GGA-PBEsol predicts that a Si-on-Bi substitution in Au2BiSn (space group P-6m2) (1-in-8 replacement) has a substitution energy E_sub of 0.3 eV.
GGA-PBEsol gives a Te-on-Se substitution in Cu2GeHgS3Se (space group Cm) (1-in-4 replacement) a substitution energy E_sub of 0.5 eV.
GGA-PBEsol predicts that Bi substituting for Ga in α-Ga2O3 (space group R-3c) (1 in 16) has a substitution energy E_sub of 3.5 eV.
r²SCAN+rVV10 predicts that a Cd-on-Zn substitution in KLiO2Zn (space group C2/m) (1-in-6 replacement) has a substitution energy E_sub of 1.3 eV.
HSE predicts that Ti substituting for Nb in NbPd3Zn2 (space group P4/mmm) (1 in 4) has a substitution energy E_sub of -0.3 eV.
GGA-PBEsol predicts that a Pb-on-Ga substitution in Ga2Pt9Ta (space group P4/mmm) (1-in-8 replacement) has a substitution energy E_sub of 1.7 eV.
SevenNet-l3i5 (machine-learned potential) predicts that a Pb-on-In substitution in F6InSb (space group C2/m) (1-in-4 replacement) (remark: doubtful: it relaxed to a cell whose proportions differ from the given one's by over 8%) has a substitution energy E_sub of 1.0 eV.
HSE predicts that a Si-on-Pt substitution in Cr3Si-type Nb3Pt (1-in-8 replacement) has a substitution energy E_sub of -0.6 eV.